Task: estimate the r²SCAN result for a (0001) slab of Cu₂HfP₂ (space group P3̄m1, trigonal) (film 12.1 angstroms in thickness).
Answer: work function 4.44 eV

Q: What does r2SCAN+rVV10 give for a (110) slab of B2 RuTi (film 12.9 angstroms in thickness)?
A: The work function is 4.62 eV.

Task: estimate the PW91 result for a (112̄0) slab of ε-iron (film 4.9 angstroms in thickness) (remark: doubtful).
Answer: work function 4.54 eV
In experiments on Fe (Im-3m), the work function is 4.7 eV (approximate).

Q: What does DFT-LDA give for a (001) slab of δ-hafnium nitride (film 8.9 angstroms in thickness)?
A: The work function is 2.56 eV.
Measurements on HfN (Fm-3m) find a work function of 3.7 eV.

Task: estimate the GGA-PBEsol result for a (112̄0) slab of Ag₂AlCu (space group P3m1, trigonal) (film 5.7 angstroms in thickness).
Answer: work function 4.22 eV

Task: estimate the GGA-PBEsol result for a nanosheet of HfSe₄Ta.
Answer: work function 4.93 eV

Task: estimate the revPBE result for a (100) slab of Ge₂NbSi₂Ti (space group C2, monoclinic) (film 4.3 angstroms in thickness).
Answer: work function 4.07 eV

Q: What does GGA-PBE give for the (010) surface of HfNbN2 (space group C2/m) (7.7 Å film)?
A: The work function is 3.96 eV.

Task: estimate the GGA-PBE result for a (010) slab of Ba₃Cd₂Sb₄ (space group C2/m, monoclinic) (film 9.9 angstroms in thickness) (remark: doubtful).
Answer: work function 3.34 eV

Task: estimate the GGA-PBEsol result for a (100) slab of Ni₃Sn₂ (space group Pnma, orthorhombic) (film 10.6 angstroms in thickness).
Answer: work function 4.59 eV

Q: What does DFT-LDA give for a (0001) slab of BiRb₃ (around 12 angstroms thick, outermost rubidium swapped out for sodium) (remark: doubtful)?
A: The work function is 3.29 eV.

Task: estimate the vdW-DF result for a sheet of NbSSe (space group R3m) (3 layers) (remark: doubtful).
Answer: work function 5.85 eV

Task: estimate the PBE+D3(BJ) result for a nanosheet of AsIIr (space group P3m1, trigonal) (4 monolayers) (remark: doubtful).
Answer: work function 4.35 eV

Task: estimate the GGA-PBE result for a (100) slab of FeB-type titanium monosilicide (space group Pnma, orthorhombic) (film 9.7 angstroms in thickness).
Answer: work function 2.96 eV

Q: What does DFT-LDA give for a nanosheet of NTe₂TiZr (space group R3m, rhombohedral) (3 monolayers) (remark: doubtful)?
A: The work function is 4.70 eV.

Q: What does GGA-PBE give for the (010) surface of NbWSi4 (space group P21/m) (6.9 Å film)?
A: The work function is 4.26 eV.